First-principles data

Compound & Space group & Case & Method & Result \\
\hline
Sr$_4$ZnIn & P4/mmm & -2.4% uniaxial strain along [001] & r2SCAN+SOC & density of states within about 0.2 eV of the Fermi level 0.737 states/eV per atom; energy relative to the unstrained cell 1.711 meV/atom; uniaxial stress, positive in tension -0.648 GPa \\
MnPtBr6 & R-3 & - & LDA+U & mean electron effective mass 1.46 m_e \\
Cd4Co & I4/m & +2.25% biaxial strain in the (001) plane & GGA-PBEsol & strain normal to the (001) plane -1.812 % \\
HfTiSi & P4/nmm & +0.8% uniaxial strain along [110] & HISS & density of states within about 0.2 eV of the Fermi level 0.553 states/eV per atom; energy relative to the unstrained cell 0.383 meV/atom; uniaxial stress, positive in tension 1.061 GPa \\